1. In2Sn (space group R-3m): r2SCAN meta-GGA principal component of the electric field gradient at the indium site -4.04 ×10²¹ V/m², η$_{Q}$(In) 0.01, magnitude of the In quadrupole coupling constant 75.5 MHz, frequency of the uppermost In NQR line 12.6 MHz, principal component of the electric field gradient at the tin site -12.3 ×10²¹ V/m², η$_{Q}$(Sn) 0.00
2. LaScZn2Al2 (space group P-3m1): r2SCAN meta-GGA principal component of the electric field gradient at the lanthanum site -7.52 ×10²¹ V/m², η$_{Q}$(La) 0.00, magnitude of the La quadrupole coupling constant 37.5 MHz, frequency of the uppermost La NQR line 8.03 MHz, principal component of the electric field gradient at the scandium site -1.49 ×10²¹ V/m², η$_{Q}$(Sc) 0.00